DFT results

| compound | symmetry | case | theory | remark | result |
|---|---|---|---|---|---|
| HfO2/SiO2 on strained Si0.75Ge0.25(001) lattice-matched in plane to Si | - | mean line of the regular O atoms inside the amorphous SiO2 on the channel's lower face in a stack | PBEsol ΔSCF on HSE06 geometries | one small model of the interface; the alloy is an ordered stand-in; includes this model's interface dipole | O 1s XPS chemical shift referenced to the mean line in the interior of the amorphous SiO2 above the channel 0.03 eV |
| amorphous Al2O3 on β-Ga2O3(-201) | - | O atom (bonded to 3 Al at 1.77 to 1.93 Å; 3.1 Å from the defect's centre; 3.2 Å into the amorphous Al2O3 from the interface) at an O vacancy with added F (charge +1; 0.9 Å into the amorphous Al2O3 from the interface) in a stack | r2SCAN ΔSCF on HSE06 geometries | atoms' shifts narrowly missed their lab check; one small model of the interface; the glass has partly ordered; includes this model's interface dipole | core-level O 1s binding-energy shift (relative to the mean line inside the β-Ga2O3 without the defect) 0.58 eV |
| low-density amorphous InGaZnO4 (5.24 g/cm³) | - | O atom (of a hydroxyl; neighbours Zn at 1.99 Å (which has 4 O), In at 2.19 Å (4 O); H at 0.968 Å; 0.97 Å from the defect) at interstitial H (charge -1; as a hydroxyl; nearest metals In at 2.6 Å, Zn at 2.6 Å, Ga at 3.0 Å, Ga at 3.0 Å and Ga at 3.1 Å) | r2SCAN ΔSCF | a learned potential made the glass; metals trap two of the electrons, and in HSE06 such forms are almost never as stable as charge +1; without the cell's charged background, about 0.2 eV higher per unit of positive charge | O 1s XPS binding energy shift vs. the mean over O atoms in the defect-free film 0.71 eV |
| Ru(0001), with a quarter layer of O in hcp hollows (2×2) | - | O atom (bonded to S, and to Ru of the surface) of intact adsorbed MeSO3H, coverage 0.99 per nm² | PBEsol ΔSCF on r2SCAN+rVV10 geometries | not checked against measurements; at best metastable, as a reacted form is lower | core-level O 1s binding-energy shift (relative to O bonded to S in gaseous MeSO3H, after adding the adsorbate-free surface's work function) -1.14 eV |
| bare Cu(111) | - | O atom (bonded to Ru, and to 3 Cu of the surface; one of 3 alike) of intact adsorbed RuO4, coverage 1.14 per nm² | RPBE ΔSCF on r2SCAN+rVV10 geometries | not checked against measurements | ΔBE(O 1s) vs. O bonded to Ru in RuO4(g) (adsorbate-free surface work function Φ added) -4.76 eV |
| orthorhombic-phase (100) Hf0.5Zr0.5O2 on top of a-Al2O3 | - | O atom (bonded to 2 Al at 1.87 to 1.93 Å, 1 Zr at 2.20 Å and 1 Hf at 2.22 Å; 0.4 Å into the orthorhombic Hf0.5Zr0.5O2 from the interface) in a stack | r2SCAN ΔSCF on HSE06 geometries | atoms' shifts narrowly missed their lab check; one small model of the interface; the alloy is an ordered stand-in | shift in oxygen 1s binding energy from the average for atoms inside the orthorhombic-phase Hf0.5Zr0.5O2 0.52 eV |
| amorphous In-Ga-Zn oxide (In:Ga:Zn = 2:1:1) | - | O atom (of a hydroxyl; neighbours Ga at 1.98 Å (which has 4 O), Zn at 2.26 Å (5 O), In at 2.28 Å (6 O); H at 1.016 Å; 1.02 Å from the defect) at interstitial H (charge +1; as a hydroxyl; nearest metals Ga at 2.3 Å, Zn at 2.5 Å, In at 2.7 Å, Ga at 2.7 Å and Zn at 2.8 Å) | LAK ΔSCF on r2SCAN geometries | a learned potential made the glass; without the cell's charged background, about 0.2 eV higher per unit of positive charge | O 1s XPS binding energy shift vs. the mean over O atoms in the defect-free film 1.56 eV |
| amorphous Al2O3 film on amorphous InGaZn4O7 | - | O atom (bonded to 1 H at 0.96 Å, 2 Zn at 1.96 to 2.09 Å and 1 In at 2.22 Å; bonded to the added H; 2.9 Å into the amorphous InGaZn4O7 from the interface) at Si on Zn's site with added H (charge +3; 2.3 Å into the amorphous InGaZn4O7 from the interface) in a stack | PBEsol ΔSCF on HSE06 geometries | atoms' shifts narrowly missed their lab check; one small model of the interface; includes a wider rearrangement of the stack | defect-induced shift in the O 1s binding energy of the same atom 2.46 eV; initial-state contribution to the O 1s core-level shift relative to the same atom without the defect 1.64 eV; O 1s ΔBE, final-state part (with defect minus without, same atom) 0.82 eV |
| amorphous In-Ga oxide (In:Ga = 1:5) | - | O atom (neighbours Ga at 1.80 Å (which has 4 O), Ga at 1.80 Å (4 O); 2.68 Å from the defect) at an O vacancy holding one H (charge -1; as H on metal; the missing O was bonded to 3 Ga; nearest metals Ga at 1.6 Å, In at 1.8 Å, Ga at 2.1 Å, Ga at 3.1 Å and Ga at 3.4 Å) | LAK ΔSCF on r2SCAN geometries | not checked against measurements; a learned potential made the glass; metals trap two of the electrons, and in HSE06 such forms are almost never as stable as charge +1; without the cell's charged background, about 0.2 eV higher per unit of positive charge | O 1s XPS binding energy shift vs. the mean over O atoms in the defect-free film -0.88 eV |
| Al2O3/Al0.25Ga0.75N(0001) interface | - | O atom (bonded to 2 Al at 1.69 to 1.74 Å with an angle of 130°; 3.0 Å from the defect's centre; 1.2 Å into the amorphous Al2O3 from the interface at the N face (000-1) of Al0.25Ga0.75N) at an O vacancy (charge +2; 3.9 Å into the amorphous Al2O3 from the interface at the N face (000-1) of Al0.25Ga0.75N) in a stack | r2SCAN ΔSCF on HSE06 geometries | atoms' shifts narrowly missed their lab check; one small model of the interface; the glass has partly ordered; includes a wider rearrangement of the stack; atoms move off their sites | O 1s chemical shift from the average binding energy in the bulk-like region of the amorphous Al2O3 in the absence of the defect -0.72 eV |
| amorphous Ga2O3 | - | O atom (neighbours Ga at 1.81 Å (which has 4 O), Ga at 1.92 Å (4 O), Ga at 1.94 Å (5 O); H at 2.26 Å; 2.26 Å from the defect) at an O vacancy holding one H (charge -1; as H on metal; the missing O was bonded to 3 Ga; nearest metals Ga at 1.3 Å, Ga at 1.8 Å, Ga at 2.5 Å, Ga at 3.0 Å and Ga at 3.1 Å) | HSE06 ΔSCF on r2SCAN geometries | not checked against measurements; a learned potential made the glass; metals trap two of the electrons, and in HSE06 such forms are almost never as stable as charge +1; without the cell's charged background, about 0.2 eV higher per unit of positive charge | O 1s XPS binding energy shift vs. the mean over O atoms in the defect-free film -0.48 eV |
| H/Si0.5Ge0.5(100)-(2×1) with two H per dimer, one on each atom | - | O atom (in CH3O2; bonded to C, and to Si of the surface) of reacted HCOOH (turned into CH3O2 (with H from the slab, on Si)), surface coverage 0.82 nm⁻² | HSE06 ΔSCF on r2SCAN+rVV10 geometries | not checked against measurements; one random arrangement of the alloy; other products may be lower | chemical shift ΔE_b of the oxygen 1s binding energy relative to oxygen bonded to carbon in HCOOH vapour -2.60 eV |
| α-cristobalite SiO2(101) with 4.9 single silanols per nm² | - | O atom (in a molecule with no bond to the surface; bonded to C and Si; accepting an H bond from O) of intact adsorbed SiMe3(OMe), coverage 0.61 per nm² | r2SCAN ΔSCF on r2SCAN+rVV10 geometries | not checked against measurements | core-level O 1s binding-energy shift (relative to O bonded to C and Si in gaseous SiMe3(OMe)) 0.45 eV; initial-state part of the O 1s shift (relative to O bonded to C and Si in gaseous SiMe3(OMe)) 1.25 eV; final-state (screening) part of the O 1s shift (relative to O bonded to C and Si in gaseous SiMe3(OMe)) -0.80 eV |
| In-Ga-Zn oxide (amorphous, 5:1:3 metal atomic ratio) | - | O atom (neighbours Ga at 1.83 Å (which has 4 O), In at 2.03 Å (5 O), In at 2.15 Å (6 O)), defect-free, melt-quenched sample 3 | HSE06 ΔSCF on r2SCAN geometries | not checked against measurements; a learned potential made the glass | O 1s XPS binding energy shift vs. the mean over O atoms in the defect-free film -0.17 eV |
| clean W(110) | - | O atom (bonded to 3 W of the surface) of reacted MoOCl4 (split into Cl2Mo (on W), O (on W) and 2 × Cl (on W)), surface coverage 0.88 nm⁻² | RPBE ΔSCF on r2SCAN+rVV10 geometries | not checked against measurements; other products may be lower | ΔBE(O 1s) vs. O bonded to Mo in MoOCl4(g) (adsorbate-free surface work function Φ added) -3.63 eV |
| amorphous HfO2 film on amorphous SiO2 | - | O atom (bonded to 3 Hf at 2.02 to 2.11 Å; 2.3 Å from the defect's centre; 1.2 Å into the amorphous HfO2 from the interface) at interstitial H (charge -1; 3.0 Å into the amorphous HfO2 from the interface) in a stack | PBEsol ΔSCF on HSE06 geometries | atoms' shifts narrowly missed their lab check; one small model of the interface | defect-induced shift in the O 1s binding energy of the same atom -0.54 eV; initial-state contribution to the O 1s core-level shift relative to the same atom without the defect -0.47 eV; O 1s ΔBE, final-state part (with defect minus without, same atom) -0.07 eV |
| SiO2 on Si(001) under 1.5% biaxial tension | - | O atom (bonded to 2 Si at 1.63 to 1.64 Å with an angle of 133°; 2.5 Å from the defect's centre; 2.8 Å into the amorphous SiO2 from the interface) at an O vacancy (charge 0; 2.6 Å into the amorphous SiO2 from the interface) in a stack | PBEsol ΔSCF on HSE06 geometries | atoms' shifts narrowly missed their lab check; one small model of the interface | defect-induced shift in the O 1s binding energy of the same atom -0.32 eV; initial-state contribution to the O 1s core-level shift relative to the same atom without the defect -0.07 eV; O 1s ΔBE, final-state part (with defect minus without, same atom) -0.25 eV |
| In-Zn-O in the amorphous phase (In:Zn at. ratio 1:3) | - | O atom (neighbours Zn at 1.97 Å (which has 5 O), Zn at 1.98 Å (4 O), Zn at 2.02 Å (5 O), In at 2.21 Å (6 O)), defect-free, melt-quenched sample 1 | r2SCAN ΔSCF | not checked against measurements; a learned potential made the glass | O 1s XPS binding energy shift vs. the mean over O atoms in the defect-free film -0.32 eV |
| clean Rh(111) | - | O atom (bonded to C, and to Rh of the surface; accepting an H bond from O) of intact adsorbed acetylacetone (enol), surface coverage 1.01 nm⁻² | RPBE ΔSCF on r2SCAN+rVV10 geometries | not checked against measurements | core-level O 1s binding-energy shift (relative to O bonded to C in gaseous Hacac, after adding the adsorbate-free surface's work function) -1.77 eV |
| In-Ga-Zn oxide (amorphous, 1:4:1 metal atomic ratio) | - | O atom (neighbours Ga at 1.89 Å (which has 4 O), Ga at 1.93 Å (4 O), Ga at 1.93 Å (4 O)), defect-free, melt-quenched sample 1 | HSE06 ΔSCF on r2SCAN geometries | not checked against measurements; a learned potential made the glass | O 1s XPS binding energy shift vs. the mean over O atoms in the defect-free film 1.00 eV |
| rutile germanium dioxide | P4_2/mnm, no. 136 | Si–H defect pair (Si_Ge–H_i), charge +1, atom: O with 1 H at 0.99 Å, 2 Ge at 2.02 Å and 1 Si at 2.04 Å, 1.0 Å from the defect | r2SCAN ΔSCF | such values missed their lab check | E_B(O 1s) − E_B(O 1s, perfect crystal) 2.17 eV; initial-state component of the oxygen 1s XPS chemical shift, referenced to the defect-free host 1.91 eV; ΔE_B(O 1s) due to final-state effects (vs. the pristine host) 0.26 eV |
| amorphous InGaZnO4 capped with amorphous SiO2 (model no. 2) | - | O atom (bonded to 1 Si at 1.62 Å and 2 In at 2.25 to 2.32 Å; 4.1 Å from the defect's centre; 0.5 Å into the amorphous InGaZnO4 from the interface) at an O vacancy with added H (charge +1; 2.8 Å into the amorphous SiO2 from the interface) in a stack | r2SCAN ΔSCF on HSE06 geometries | atoms' shifts narrowly missed their lab check; one small model of the interface; atoms move off their sites | defect-induced shift in the O 1s binding energy of the same atom 0.21 eV |
| In-Ga-O in the amorphous phase (In:Ga at. ratio 1:1) | - | O atom (of a hydroxyl; neighbours Ga at 1.89 Å (which has 4 O), In at 2.30 Å (6 O), In at 2.46 Å (5 O); H at 0.980 Å; 0.98 Å from the defect) at interstitial H (charge -1; as a hydroxyl; nearest metals Ga at 2.4 Å, In at 2.6 Å, In at 2.7 Å, Ga at 2.8 Å and Ga at 2.9 Å) | HSE06 ΔSCF on r2SCAN geometries | a learned potential made the glass; the structure isn't a minimum in HSE06; metals trap two of the electrons, and in HSE06 such forms are almost never as stable as charge +1; includes a lasting rearrangement of the glass; without the cell's charged background, about 0.2 eV higher per unit of positive charge | O 1s XPS binding energy shift vs. the mean over O atoms in the defect-free film 2.24 eV |
| amorphous In-Zn oxide (In:Zn = 1:1) | - | O atom (neighbours Zn at 1.90 Å (which has 4 O), Zn at 2.04 Å (4 O), In at 2.11 Å (6 O), In at 2.21 Å (6 O)), defect-free, quenched sample 1 | LAK ΔSCF on r2SCAN geometries | not checked against measurements; a learned potential made the glass | O 1s XPS binding energy shift vs. the mean over O atoms in the defect-free film -0.04 eV |
| In-Ga-Zn oxide (amorphous, 2:2:1 metal atomic ratio) | - | O atom (neighbours Ga at 1.85 Å (which has 4 O), Ga at 1.87 Å (4 O), In at 2.05 Å (5 O)), defect-free, melt-quenched sample 8 | LAK ΔSCF on r2SCAN geometries | not checked against measurements; a learned potential made the glass | O 1s XPS binding energy shift vs. the mean over O atoms in the defect-free film 0.51 eV |
| nitrided SiO2/4H-SiC (polar faces) | - | O atom (bonded to 1 H at 1.03 Å, 1 C at 1.57 Å and 1 Si at 1.79 Å; bonded to the added H; 0.7 Å into the amorphous SiO2 from the interface at the C face (000-1) of 4H-SiC) at interstitial H (charge +1; 0.8 Å into the amorphous SiO2 from the interface at the C face (000-1) of 4H-SiC) in a stack | HSE06 ΔSCF | atoms' shifts narrowly missed their lab check; one small model of the interface | defect-induced shift in the O 1s binding energy of the same atom 2.86 eV |
| amorphous Al2O3 film on amorphous InGa3Zn2O8 | - | mean line of the regular O atoms inside the amorphous Al2O3 in a stack | PBEsol ΔSCF on HSE06 geometries | one small model of the interface; includes this model's interface dipole | O 1s core-level shift with respect to the mean binding energy in the a-InGa3Zn2O8 interior 0.19 eV |
| SiO2 on relaxed Si0.5Ge0.5(001) | - | O atom (bonded to 2 Si at 1.60 to 1.63 Å with an angle of 135°; 3.4 Å from the defect's centre; 1.6 Å into the amorphous SiO2 from the interface) at a Ge dangling bond (backed by two Si and one Ge) (charge 0; spin moment 1 μB; 0.5 Å into the Si0.5Ge0.5 from the interface) in a stack | HSE06 ΔSCF | atoms' shifts narrowly missed their lab check; one small model of the interface; the alloy is an ordered stand-in; the mean of any spin-split line | defect-induced shift in the O 1s binding energy of the same atom -0.04 eV |
| amorphous La2O3 film on amorphous HfO2 | - | O atom (bonded to 1 Hf at 1.92 Å and 2 La at 2.28 to 2.33 Å; 0.9 Å into the amorphous HfO2 from the interface) in a stack | PBEsol ΔSCF on HSE06 geometries | atoms' shifts narrowly missed their lab check; one small model of the interface; includes this model's interface dipole | O 1s core-level shift with respect to the mean binding energy in the a-La2O3 interior 0.63 eV; initial-state shift ΔE_B of the O 1s level relative to its mean in the interior of the amorphous La2O3 0.33 eV; final-state (relaxation) component of the O 1s chemical shift referenced to the mean peak position inside the amorphous La2O3 0.30 eV |
| bixbyite indium oxide | Ia-3, no. 206 | F-on-O substitution (FO), charge +1, atom: O with 4 In at 2.17 to 2.24 Å and 1 F at 2.76 Å, 2.8 Å from the defect | r2SCAN ΔSCF | such values missed their lab check | E_B(O 1s) − E_B(O 1s, perfect crystal) 0.59 eV; initial-state component of the oxygen 1s XPS chemical shift, referenced to the defect-free host 0.61 eV; ΔE_B(O 1s) due to final-state effects (vs. the pristine host) -0.02 eV |
| In-Ga-Zn oxide (amorphous, 4:2:3 metal atomic ratio) | - | O atom (neighbours Zn at 2.00 Å (which has 4 O), In at 2.09 Å (5 O), In at 2.20 Å (5 O), In at 2.45 Å (6 O); 2.23 Å from the defect) at an O vacancy (charge +2; the missing O was bonded to 2 In, 1 Ga and 1 Zn; nearest metals Zn at 2.0 Å, In at 2.3 Å, In at 2.4 Å, Ga at 2.5 Å and Ga at 2.7 Å) | LAK ΔSCF on r2SCAN geometries | not checked against measurements; a learned potential made the glass; without the cell's charged background, about 0.2 eV higher per unit of positive charge | O 1s XPS binding energy shift vs. the mean over O atoms in the defect-free film 0.17 eV |
| In-Ga-Zn oxide (amorphous, 1:1:2 metal atomic ratio) | - | O atom (of a hydroxyl; neighbours In at 2.12 Å (which has 5 O), In at 2.17 Å (5 O); H at 0.981 Å; 0.98 Å from the defect) at interstitial H (charge -1; as a hydroxyl; nearest metals In at 2.5 Å, In at 2.6 Å, In at 2.8 Å, Zn at 2.8 Å and Ga at 3.0 Å) | r2SCAN ΔSCF | a learned potential made the glass; metals trap two of the electrons, and in HSE06 such forms are almost never as stable as charge +1; includes a lasting rearrangement of the glass; without the cell's charged background, about 0.2 eV higher per unit of positive charge | O 1s XPS binding energy shift vs. the mean over O atoms in the defect-free film 1.00 eV |